crystal  symmetry  case  functional  remark  result  measured
MoV₆  R3̄, #148  ε_biax = -1.5% in the (0001) plane  MACE-MPA-0 (machine-learned potential)  -  volume 14 Å³/atom  -
CoIr₅  P4/mmm, #123  -  PET-OMat-S (machine-learned potential)  -  shear modulus (Hill average) 195.8 GPa; Young's modulus (Hill average) 482.4 GPa; elastic constant C11 593.1 GPa; elastic constant C12 117.9 GPa; elastic constant C13 198.8 GPa; elastic constant C33 482.6 GPa  -
HfInLiPd  F4̄3m, #216  -  SevenNet-l3i5 (machine-learned potential)  -  lowest optical phonon at the zone centre (negative if imaginary) 127.0 cm⁻¹  -
BaMoF6  R-3  -  PBEsol  -  lowest optical phonon at the zone centre (negative if imaginary) 19.95 cm⁻¹  -
NbCo  Pmma  -  rVV10  -  volume 14 Å³/atom  -
BaS₄W  I4₁/a, #88  -  PBE0+SOC  -  elastic constant C33 38.28 GPa; elastic constant C44 8.56 GPa; Poisson's ratio (Hill average) 0.407; longitudinal speed of sound in a polycrystal 2.956 km/s; transverse speed of sound in a polycrystal 1.170 km/s; elastic Debye temperature 128.6 K  -
epsilon-NTa  P6̄2m, #189  +1.6% equibiaxial strain in (0001), other strain components zero  r2SCAN  -  density of states within about 0.2 eV of the Fermi level 0.090 states/eV per atom; energy relative to the unstrained cell 13.80 meV/atom; mean in-plane stress, positive in tension 11.77 GPa  -
MoRu₃TaTi  P3m1, #156  -  PBEsol  -  density of states within about 0.2 eV of the Fermi level 1.219 states/eV per atom; Drude plasma energy (mean over directions) 3.791 eV; Drude plasma energy (in the basal plane) 3.598 eV; Drude plasma energy (along c) 4.150 eV; resistivity times mean free path, ρλ (mean over directions) 9.607 10⁻¹⁶ Ω m²; resistivity times mean free path, ρλ (in the basal plane) 10.19 10⁻¹⁶ Ω m²  -
HgSiSr  P6₃/mmc, #194  uniaxially strained by +2.4% along [0001], zero transverse strain  PBEsol  without LO-TO splitting  highest zone-center phonon frequency 261 cm-1  -
Cs4Na2Li2TeSe3  Fmm2  at 6 GPa  PBEsol  -  lowest optical phonon at the zone centre (negative if imaginary) 51.35 cm⁻¹  -
Ag₂Ti  Cmcm, #63  -  HSE06  not the ground state; doubtful: it includes the strain energy of another functional's geometry  energy relative to the P4/nmm structure 74.68 meV/atom  -
AlInN₂  R3̄m, #166  ε_biax = +2.4% in the (0001) plane  WC  -  calculated smallest direct gap 1.925 eV  Al0.5In0.5N (alloy, wurtzite, P63mc): optical gap = 2.56 eV (film, sputtered on sapphire, degenerate n-type 10^20-10^21 cm-3, Burstein-Moss shifted)
BrClNb  P3m1, #156  -  LDA  doubtful: the cells may be in different spin or electronic states, so their differences needn't come from the stated change  volume 20 Å³/atom  -
C₂NbSiW₂  Cm, #8  -  HSE06  -  density of states within about 0.2 eV of the Fermi level 0.401 states/eV per atom  -
Ag₂ScY  Fm3̄m, #225  -  r2SCAN  -  volume 22 Å³/atom  -
C₆MoNbW₄  P6̄m2, #187  -  revTPSS  -  volume 11 Å³/atom  -